Simulation summary

free-standing (101) slab of polar orthorhombic (Pca21) ZrO2 with 8 cation layers, polar axis c, with 1 × (O replaced by 2 F) on each face per 37 Å² cell, faces named by its polarization as cut / one-shot HSE06 on r²SCAN+rVV10 orbitals and geometries (remark: not checked against measurements; the film left that phase as it relaxed, and what it became depends on the search) / surface excess energy per unit area, averaged over the top and bottom surfaces and referenced to the crystal and free HF and H2O at 0 K: 0.238 J/m2 / relative energy ΔE with the bulk m-phase (P21/c) and isolated HF and H2O at 0 K as reference states: 131.1 meV per cation / reaction energy ΔEr of the pristine film with HF, releasing H2O, per O replaced by 2 F (negative if favourable): -3.570 eV
free-standing (111) slab of polar orthorhombic (Pca21) Hf0.5Zr0.5O2 with 5 cation layers, polar axis c, Hf and Zr in alternate planes, with 4 × (O added as a peroxide) on each face per 45 Å² cell / LDA on r²SCAN+rVV10 geometries (remark: not checked against measurements; includes the effect of the field from its faces' net charge) / surface excess energy per unit area relative to the parent crystal and gaseous O2 at 0 K, averaged over both sides: 1.673 J/m2 / E_form from bulk monoclinic P21/c and free molecular O2 at 0 K: 517.2 meV per cation / adsorption energy per O atom as peroxide, relative to the bare film and O2 (negative if favorable): 0.058 eV
a free-standing (001) film of 4 cation layers cut from polar orthorhombic (Pca21) HfO2, polar axis c, with 2 H2O taken up on each face per 26 Å² cell / r²SCAN on r²SCAN+rVV10 geometries (remark: not checked against measurements; includes the effect of the field from its faces' net charge; it may have no barrier to the lower form; only metastable) / surface excess energy per unit area relative to the parent crystal and gaseous H2O at 0 K, averaged over both sides: 0.011 J/m2 / E_form from bulk monoclinic P21/c and free molecular H2O at 0 K: 66.3 meV per cation